Simulation summary

We ran Tersoff (force field) on wurtzite gallium monoarsenide and found that its bulk elastic modulus is 74 GPa. In experiments on GaAs (zincblende, F-43m), the bulk modulus is 74.8 GPa.

We ran SevenNet-l3i5 (machine-learned potential) on fluorite-type SnO2 (space group Fm-3m) and found that its bulk elastic modulus is 186 GPa. In experiments on SnO2 (rutile, P42/mnm), the bulk modulus is 212.3 GPa.

When GaHgSeTe (space group P4/mmm, #123) is calculated with PET-OMAD-S (machine-learned potential), the bulk elastic modulus is 66 GPa.

When Al2NP (space group P3m1) is calculated with LDA, the bulk elastic modulus is 122 GPa.

When Sr2HfSnO6 (space group P4/mmm) is calculated with PBEsol, the bulk elastic modulus is 167 GPa.

When Cd2SSe (space group P3m1, #156) (on the lattice of Hg2SSe) is calculated with PBE, the bulk elastic modulus is 42 GPa.

When PbTiO3 (lead(II) titanate) (space group Pm-3m, #221) (on the lattice of PbHfO3) is calculated with revTPSS, the bulk elastic modulus is 98 GPa. Experimentally, unstrained PbTiO3 (tetragonal perovskite, P4mm) has a bulk modulus of 82.4 GPa (Birch-Murnaghan fit, K0' assumed 4.0, X-ray diffraction compression).

When ZrSiSe (zirconium silicon selenide) (space group P4/nmm, #129) is calculated with PET-MAD-S 1.6 (machine-learned potential), the bulk elastic modulus is 92 GPa. As measured, it has a bulk modulus of 80 GPa (tetragonal P4/nmm, 298 K, Birch-Murnaghan fit, B0' = 16, high-pressure synchrotron XRD).

We ran PET-MAD-S 1.6 (machine-learned potential) on Ba3GeSe4 (space group Pm-3m, #221) and found that its bulk elastic modulus is 44 GPa.

When MgGeAs2 (magnesium germanium diarsenide) (space group Pna21, #33) is calculated with PBE, the bulk elastic modulus is 52 GPa.

When Mo3WTaN5 (space group P3m1, #156) is calculated with PET-OMAD-S (machine-learned potential), the bulk elastic modulus is 333 GPa.

We ran LDA on TiK4Se4 (space group P-43m, #215) and found that its bulk elastic modulus is 22 GPa.